First-principles data

When hexagonal Ga₃PdY₃Si₂ in P6̄2m, no. 189 is calculated with r2SCAN, the mean Bader basin volume (Y) is 15.6 Å³, the mean Bader basin volume (Pd) is 21.7 Å³, the mean Bader basin volume (Ga) is 18.4 Å³ and the mean Bader basin volume (Si) is 24.9 Å³.

When triclinic W₄Gd₂O₁₅ in P1̄, no. 2 is calculated with r2SCAN, the mean Bader basin volume (Gd) is 14.5 Å³, the mean Bader basin volume (W) is 10.7 Å³ and the mean Bader basin volume (O) is 15.8 Å³.

We ran r2SCAN on ZnSbF5 in C2/c and found that its mean Bader basin volume (Zn) is 8.8 Å³, its mean Bader basin volume (Sb) is 18.4 Å³ and its mean Bader basin volume (F) is 15.0 Å³.

We ran r²SCAN+U on triclinic Co₄TeO₈ in P1̄, no. 2 and found that its mean Bader basin volume (Co) is 8.8 Å³, its mean Bader basin volume (Te) is 8.6 Å³ and its mean Bader basin volume (O) is 13.3 Å³.

We ran r²SCAN+rVV10 on C12H13ClO in Cc and found that its mean Bader basin volume (C) is 10.5 Å³, its mean Bader basin volume (H) is 7.2 Å³, its mean Bader basin volume (O) is 15.7 Å³ and its mean Bader basin volume (Cl) is 29.8 Å³.

When Rb2MoBr5Cl in Fmm2 is calculated with r²SCAN+U+rVV10, the mean Bader basin volume (Rb) is 28.2 Å³, the mean Bader basin volume (Mo) is 13.4 Å³, the mean Bader basin volume (Br) is 35.7 Å³ and the mean Bader basin volume (Cl) is 31.4 Å³.

When tetragonal Ta₅GeSi₂ in I4/mcm, no. 140 is calculated with r2SCAN, the mean Bader basin volume (Ta) is 15.5 Å³, the mean Bader basin volume (Ge) is 18.6 Å³ and the mean Bader basin volume (Si) is 15.9 Å³.

We ran r2SCAN on PdPt6In in P4/mmm and found that its mean Bader basin volume (Pd) is 13.7 Å³, its mean Bader basin volume (Pt) is 16.5 Å³ and its mean Bader basin volume (In) is 12.5 Å³.

When trigonal UInRbBr₆ in P3̄1c, no. 163 is calculated with r²SCAN+U, the mean Bader basin volume (Rb) is 30.7 Å³, the mean Bader basin volume (In) is 32.6 Å³, the mean Bader basin volume (U) is 20.4 Å³ and the mean Bader basin volume (Br) is 43.8 Å³.

We ran r2SCAN on tetragonal AuCu₂Ni in I4/mmm, no. 139 and found that its mean Bader basin volume (Ni) is 11.3 Å³, its mean Bader basin volume (Cu) is 10.9 Å³ and its mean Bader basin volume (Au) is 17.6 Å³.

We ran r²SCAN+U+rVV10 on monoclinic MnK₂I₂Br₄ in C2/m, no. 12 and found that its mean Bader basin volume (K) is 22.5 Å³, its mean Bader basin volume (Mn) is 10.6 Å³, its mean Bader basin volume (I) is 44.4 Å³ and its mean Bader basin volume (Br) is 36.2 Å³.

When bixbyite diindium trioxide in Ia3̄, no. 206 is calculated with r2SCAN, the mean Bader basin volume (In) is 12.3 Å³ and the mean Bader basin volume (O) is 13.6 Å³.

We ran r²SCAN+rVV10 on orthorhombic TlNa₂Cl₃ in Pmc2₁, no. 26 and found that its mean Bader basin volume (Na) is 9.3 Å³, its mean Bader basin volume (Tl) is 30.2 Å³ and its mean Bader basin volume (Cl) is 33.6 Å³.

We ran r2SCAN on hexagonal Cu₂MgCe in P6₃/mmc, no. 194 and found that its mean Bader basin volume (Ce) is 22.6 Å³, its mean Bader basin volume (Mg) is 8.4 Å³ and its mean Bader basin volume (Cu) is 24.0 Å³.

When SrCaLa2S4 in P2/m is calculated with r²SCAN+rVV10, the mean Bader basin volume (Sr) is 18.0 Å³, the mean Bader basin volume (Ca) is 13.8 Å³, the mean Bader basin volume (La) is 22.7 Å³ and the mean Bader basin volume (S) is 30.8 Å³.

We ran r2SCAN on tetragonal Sn₄AgIr₃Sr₂ in P4̄m2, no. 115 and found that its mean Bader basin volume (Sr) is 19.0 Å³, its mean Bader basin volume (Ir) is 27.9 Å³, its mean Bader basin volume (Ag) is 21.4 Å³ and its mean Bader basin volume (Sn) is 21.6 Å³.